Simulation summary

With DD-PBE0 on HSE06 geometries, we obtain for Ta on Sn's site next to Zn on Sn's site in rutile SnO2 (P42/mnm) (charge +1, spin 1, about C1 symmetry, nucleus: Sn with 6 O at 2.02 to 2.19 Å, 4.93 Å from the atom with the most spin) (remark: the isotropic part lacks core polarization) a ¹¹⁹Sn isotropic hyperfine parameter of 69.4 MHz and an anisotropic ¹¹⁹Sn hyperfine coupling constant b (A∥ = a + 2b) of 3.03 MHz.